According to TPSS, Sr2TiSnO6 (P4/mmm) (remark: doubtful) has an effective mass of electrons of 1.88 m0.

According to DFT-PBEsol, Na5InSe2S2 (P21) (uniaxial strain ∥ [001]: +1%) has an effective mass of electrons of 0.23 m0.

At the TPSS level, NaI (Fm-3m) (+1% biaxial strain in the (111) plane) shows an effective mass of electrons of 0.28 m0.

According to DFT (r2SCAN), RbKBrI (P4/mmm) (+2.4% biaxial strain in the (001) plane) has an effective mass of electrons of 0.38 m0.

At the DFT (r2SCAN) level, Ca2Br3Cl (Pm) (-1.2% uniaxial strain along [001]) shows an effective mass of electrons of 0.78 m0.

At the r²SCAN+rVV10 level, Sr3HfTi2O9 (P4/mmm) shows an effective mass of electrons of 0.67 m0.

At the DFT-PBEsol level, ZrTiPd2Sn2 (P-4m2) (remark: doubtful) shows an effective mass of electrons of 0.67 m0.

At the vdW-DF-C09 level, SnBi4Te7 (P-3m1) (+2.4% biaxial strain in the (0001) plane) (remark: doubtful: the gap is so narrow that the bands may be inverted) shows an effective mass of electrons of 0.11 m0.

According to PBE+U, R-Nb2O5 (C2/m) has an effective mass of electrons of 0.63 m0. In experiments on Nb2O5 (α), the electron mass is 4 m_e (oxygen-deficient, n-type, Seebeck effect).

According to WC, HfZr3S8 (P-4m2) has an effective mass of electrons of 0.18 m0.

At the DFT-PBEsol level, Na3In2F5 (I4/mmm) (remark: doubtful) shows an effective mass of electrons of 0.71 m0.

According to LAK, Pb2Ge3C5 (C2) (keeping the Pb2Si3C5 lattice) has an effective mass of electrons of 0.20 m0.

According to DFT-PBEsol, KNa2AsO4 (I-42m) (keeping the KAg2AsO4 lattice) has an effective mass of electrons of 0.44 m0.

At the DFT-PBE level, CaCd2P2 (P-3m1) (under 1.5 GPa) shows an effective mass of electrons of 0.11 m0.

According to DFT (LDA), Ca2TiSnO6 (I4/m) has an effective mass of electrons of 0.81 m0.

According to mBJ, Ge2CO6 (C222) has an effective mass of electrons of 0.55 m0.

At the vdW-DF-cx level, ZnSnO2 (P4mm) shows an effective mass of electrons of 0.50 m0.

According to DFT-PBEsol, Nb2SnO6 (P-3m1) (remark: doubtful) has an effective mass of electrons of 1.56 m0.

At the DFT-PBEsol level, SrPbTi2O6 (P4/mmm) (remark: doubtful) shows an effective mass of electrons of 0.61 m0.

At the vdW-DF2 level, Bi4O4Cl3Br (Amm2) (-1.5% biaxial strain parallel to (001)) shows an effective mass of electrons of 0.39 m0.

At the PBE+D3(BJ) level, CdZn2S2Se (P3m1) (+1.2% biaxial strain parallel to (0001)) shows an effective mass of electrons of 0.13 m0.

At the DFT-PBEsol level, rhombohedral perovskite BiAlO3 (uniaxial strain ∥ [0001]: +1.2%) shows an effective mass of electrons of 0.40 m0.

According to PBE+D3, Cd4SnGeSi2N8 (P1) has an effective mass of electrons of 0.19 m0.

At the DFT-PBEsol level, W3MoO12 (I4mm) (under 6 GPa) (remark: doubtful) shows an effective mass of electrons of 0.22 m0.